A vacant B site in Bi3(TeO6)(BO3) [P63] was studied in HSE06 hybrid DFT, where its transition level above valence band (+2/+1) equals 0.78 eV, its transition level below conduction band (+2/+1) equals 3.25 eV, its transition level above valence band (+1/-1) equals 1.58 eV, its transition level below conduction band (+1/-1) equals 2.45 eV, its transition level above valence band (-1/-3) equals 1.63 eV and its transition level below conduction band (-1/-3) equals 2.40 eV.
Within r2SCAN meta-GGA, the (101) surface of La4HfN5 [I4] (ending in La over N, La, N and Hf) is found to have a work function of 2.70 eV.